Calculated properties

Formula; Space group; System; Theory; Computed minimum direct band gap [eV]
GaIn6N7; R3; +2.4% uniaxial strain parallel to [1-100]; B3PW91; 0.929